First-principles data

Formula, Symmetry, System, Functional, Remark, Result
"In-Ga-Zn oxide (amorphous, 1:4:1 metal atomic ratio)", -, "Ga atom (bonded to 5 O; to 4 O without the defect; 3.76 Å from the defect) at an O vacancy holding two H (charge 0; as two H on metals; the missing O was bonded to 2 Ga and 1 Zn; nearest metals Ga at 1.8 Å, Ga at 2.4 Å, Zn at 2.6 Å, Ga at 3.0 Å and Ga at 3.6 Å)", r2SCAN meta-GGA, not checked against measurements; a learned potential made the glass; includes a lasting rearrangement of the glass; with the core hole its sign may differ, initial-state Ga 1s binding energy relative to the average for gallium in the defect-free film -0.17 eV; initial-state Ga 1s core-level shift (CLS) from the same atom's binding energy in the pristine structure -0.44 eV
ferroelectric o-phase (Pca21) HfO2 (001) layer between two grounded N-terminated HfN (111) contacts, -, "8 cation planes thick, rock-salt HfN strained to fit the film, abrupt single-domain model, polarization counted from cubic fluorite, planes counted from the interface that the polarization points away from", r2SCAN+rVV10, not checked against measurements; the electrode is strained by up to 5.8%; an electrode reconstructed, average atoms-in-molecules (AIM) charge per cation in cation layer 1 2.59 e; average atoms-in-molecules (AIM) charge per cation in cation layer 2 2.65 e; average atoms-in-molecules (AIM) charge per cation in cation layer 3 2.65 e; average atoms-in-molecules (AIM) charge per cation in cation layer 4 2.66 e; average atoms-in-molecules (AIM) charge per cation in cation layer 5 2.66 e; average atoms-in-molecules (AIM) charge per cation in cation layer 6 2.66 e
a Si dangling bond (backed by two Ge and one O) near the interface of HfO2/SiO2 on Si0.75Ge0.25(001) strained to Si, -, "0.4 Å into the Si0.75Ge0.25 from interface 4, the lower (001) face of Si0.75Ge0.25 against SiO2, total charge 0, reaction: Si• + HF → Si-F + H", r2SCAN+rVV10, "one path at one site in one model; the released atom ends up bonded, not free; an end point may not be fully relaxed; the path dips below its start; not checked against measurements", energy of the reaction-path starting point relative to the neutral dangling bond and HF at infinite separation -1.00 eV
α-cristobalite SiO2(101) with 4.9 single silanols per nm², -, "reaction O-WF5* + iPrOH → O-WF4(OiPr)* + HF (co-reactant's ligand exchange; following O-H* + WF6 → O-WF5* + HF; the grafted W is bonded to one O of the surface), 1.63 nm² cell", transition-state theory on RPBE//r2SCAN+rVV10, r2SCAN+rVV10 missed its lab check on barriers, log_10 k(300 °C) for barrier crossing by the adsorbed reactant (k in s⁻¹) 0.0; log_10 k(400 °C) for barrier crossing by the adsorbed reactant (k in s⁻¹) 1.8
surface reaction Ir(hfac)(CO)2* -> Ir(hfac)(CO)* + CO* over the (111) facet of Ir precovered with 15.5 Zn per nm², -, "1.61 nm² cell, hfac: hexafluoroacetylacetonate", harmonic transition-state theory on RPBE//rev-vdW-DF2, "may be too fast, as any rise to the separated fragments isn't counted", log10 of the reaction probability per gas-surface collision at 300 °C -28.1
AlH(CH3)I adsorbed on Al/Cu-terminated θ-CuAl2(101), -, -, detailed balance with unit sticking on optB88-vdW//rev-vdW-DF2, the same calculation in rev-vdW-DF2 missed its lab check on binding energies, common logarithm of the desorption rate coefficient k_des in s⁻¹ at 200 °C 1.0; common logarithm of the desorption rate coefficient k_des in s⁻¹ at 300 °C 3.8; common logarithm of the desorption rate coefficient k_des in s⁻¹ at 400 °C 5.8
gaseous MgCp(iPr)⁻, -, "doublet, anion of: (cyclopentadienyl)(isopropyl)magnesium", ωB97X-D3(BJ), the ion is at best metastable, shortest distance from the central magnesium atom to a ligand carbon atom 2.163 Å; longest centre–ligand distance r_max(Mg–C) 2.493 Å; ∠C–Mg–Cp 124 deg
wurtzite AlN, P63mc, "C on N's site next to O on N's site, charge -1, spin 1/2, about Cs symmetry, nucleus: Al with 4 N at 1.86 to 1.91 Å, 3.11 Å from the atom with the most spin, mean of 2 alike", HSE06 hybrid DFT, this charge is never the stable one, ²⁷Al CQ -3.37 MHz; asymmetry parameter of the electric-field-gradient (EFG) tensor 0.59; Voronoi spin population of the atom 0.011 electrons; s-orbital spin population in the atom's PAW sphere 0.003 electrons; l = 1 component of the spin population in the atom's PAW sphere 0.003 electrons; atomic d spin population ρd (PAW sphere) 0.001 electrons
tetragonal rutile stannic oxide, -, "Ga–Nb defect pair (Ga_Sn–Nb_Sn), charge +1, spin 1/2, about Cs symmetry, nucleus: O with 1 Ga at 2.17 Å and 2 Sn at 2.19 to 2.21 Å, with the most spin", r2SCAN on HSE06 geometries, in a test radical the isotropic part was over 25% off the all-electron value, a_iso(¹⁷O) -86.6 MHz; uniaxial hyperfine constant b of the oxygen-17 nucleus (A∥ = a + 2b) -108 MHz
uncharged aqueous species [Pb(C2H4NO2)(OH)(H2O)], -, "distorted seesaw, singlet, ligand bound by 1 amine N and 1 carboxyl O; ligand, in any protonation state: glycinate", B3LYP-D4/C-PCM with no outer waters, -, lead–carboxyl oxygen bond length 2.462 Å; Pb-N(amino) bond length 2.498 Å; length of the Pb–O(H) bond 2.242 Å; Pb–O(water) bond distance 2.755 Å
cation-deficient wurtzite Zn0.67Mg0.33O with 2.08% of cation sites vacant to compensate La on 4.17% of cation sites, -, "stress-free, one quasi-random Zn29Mg16La2O48 cell", HSE06 hybrid DFT, not checked against measurements, vL along c at constant D 6.42 km s⁻¹
4H-silicon carbide, -, "C–Mg defect pair (C_Si–Mg_Si), 4H polytype, charge 0, spin 1, on the hexagonal site of Si and the quasi-cubic site of Si, about C1 symmetry, nucleus: Si with 4 C at 1.85 to 1.88 Å, 1.85 Å from the atom with the most spin", HSE06 hybrid DFT, the ground state is unsure, Voronoi spin population of the atom 0.015 electrons; s-orbital spin population in the atom's PAW sphere -0.006 electrons; l = 1 component of the spin population in the atom's PAW sphere -0.015 electrons; atomic d spin population ρd (PAW sphere) 0.022 electrons